{"formula": "Ta(CH3)3Cl2 adsorbed on Si-terminated TaSi2(10-12) precovered with 3.9 N(CH3)2 per nm²", "case": "1.53 nm² cell", "xc": "rev-vdW-DF2", "maximum Ta-C bond length within the adsorbate [Å]": 2.15, "d(Ta–Cl) in the adsorbate [Å]": 2.33}